bare Cu(111) versus amorphous SiO2 with 4.1 OH per nm², initial uptake of (cyclopentadienyl)tris(dimethylamido)hafnium with no inhibitor, precursor at 10 Pa
functional: transition-state theory on r²SCAN+rVV10 (no better than guessing on published processes)
remark: this method missed its lab check on sticking probabilities; first steps on ideal surfaces, not a film's selectivity; one patch of a glass that a learned potential made; the slab has a lower form; this approach missed its lab check on selectivity; uptake on Cu(111) may be too high
log10 of the uptake rate on Cu(111) over that on SiO2 (150 °C): 0.0
log10 of the uptake rate on Cu(111) over that on SiO2 (250 °C): -0.1
log10 of the uptake rate on Cu(111) over that on SiO2 (350 °C): -0.8